Calculated properties

Compound, Space group, System, Functional, Remark, Result
rhombohedral CSSc2, R-3m, -, LDA (VWN), -, DOS near E_F (about ±0.2 eV) 0.078 states/eV per atom
monoclinic CrV8W3, C2/m, -, HSE12s, -, calculated energy band gap 0.00 eV
orthorhombic ordered Ge0.5Si2.5C, Pmm2, uniaxial [100] strain of +3.6%, DFT (PBEsol), doubtful: it relaxed to a cell whose proportions differ from the given one's by over 8%, DOS near E_F (about ±0.2 eV) 0.136 states/eV per atom; E_strain 6.199 meV atom⁻¹; uniaxial stress (tension positive) 4.656 GPa
YScTe, P4/nmm, -, HSE06 hybrid DFT, doubtful: it includes the strain energy of another functional's geometry, ΔE_f -1.01 eV atom⁻¹